At the PET-OMAD-S (machine-learned potential) level, ZnMg5S5Se (P2, monoclinic) shows a bulk modulus of 56 GPa.
According to PET-OMat-S (machine-learned potential), BaK3Se2Br (P4/mmm, tetragonal) has a bulk modulus of 20 GPa.